Calculations on the reaction Sn (adatom) + Si (top layer) → Sn (top layer) + Si (adatom) (incorporation of an adatom) on adsorbate-free Si(001)-(2×1) strained biaxially by −3.0% in the surface plane (2.22 nm² simulation cell) with r2SCAN+rVV10 yield a mean length of the bonds between the tin adatom and neighbouring substrate atoms of 2.72 Å and an average Sn–host bond length for Sn in the top layer of 2.66 Å.